{"formula": "thermal ALD of NiSi on Ni/Si-terminated NiSi(111) from Ni(CO)4, then SiCl4, then H2", "case": "doses: 10 Pa for 2 s then 100 Pa for 10 s then 100 Pa for 10 s, with 5 s purges", "xc": "a mean-field microkinetic model on RPBE//rev-vdW-DF2 (worse than guessing on published processes)", "remark": "this model missed its lab check; growth from the precursor alone may be false; the model has no sink for the precursor's carbon, so any that stays limits growth; no growth of NiSi; that may be false, as this functional puts deposition too far uphill", "net Ni growth per cycle (400 °C) [atoms/nm²]": 0.00, "net Si growth per cycle (400 °C) [atoms/nm²]": 0.00}
{"formula": "thermal ALD of Ni2Si on Ni-terminated δ-Ni2Si(100) (axes b < a < c) from NiCp2, then SiH3N(CH3)2", "case": "doses: 10 Pa for 2 s then 100 Pa for 10 s, with 5 s purges", "xc": "a mean-field microkinetic model on r²SCAN+rVV10//rev-vdW-DF2 (worse than guessing on published processes)", "remark": "this model missed its lab check; the model has no sink for the precursor's carbon, so any that stays limits growth; saturation is unsure, as dense layers rebuild the surface; no growth of Ni2Si, with solid C favoured; that may be false, as this functional puts deposition too far uphill", "net Ni growth per cycle (100 °C) [atoms/nm²]": 0.00, "net Si growth per cycle (100 °C) [atoms/nm²]": 0.00, "net Ni growth per cycle (300 °C) [atoms/nm²]": 0.00, "net Si growth per cycle (300 °C) [atoms/nm²]": 0.00, "net Ni growth per cycle (400 °C) [atoms/nm²]": 0.00, "net Si growth per cycle (400 °C) [atoms/nm²]": 0.00}
{"formula": "thermal ALD of NiSi2 on Si-terminated NiSi2(111) from Ni(CH2CHCH2)Cp, then Si2Cl6, then H2", "case": "doses: 10 Pa for 2 s then 100 Pa for 10 s then 100 Pa for 10 s, with 5 s purges", "xc": "a mean-field microkinetic model on optB88-vdW//rev-vdW-DF2 (worse than guessing on published processes)", "remark": "this model missed its lab check; growth from the precursor alone may be false; the model has no sink for the precursor's carbon, so any that stays limits growth; saturation is unsure, as dense layers rebuild the surface; self-limited growth, off the film's composition, with solid C favoured", "net Ni growth per cycle (400 °C) [atoms/nm²]": 1.6, "net Si growth per cycle (400 °C) [atoms/nm²]": 0.33}